DFT results

formula, space group, theory, lowest q = 0 optical phonon frequency ν_opt (minus sign if imaginary) [1/cm]
θ-TaN, -, PBEsol, 526.4
WVN2, P63/mmc, PET-OMat-S (machine-learned potential), 90.60